crystal	symmetry	case	method	remark	result
titanium trialuminide (TiAl3)	No. 25	-	GGA-PBE	-	density of states within about 0.2 eV of the Fermi energy 0.665 states/eV per atom; average electron speed at the Fermi level 4.454 10⁵ m/s
C15 HfCo2	No. 227	alternating spin-up and spin-down (001) planes	GGA-PBE	doubtful	magnetization M 0.00 μ_B/atom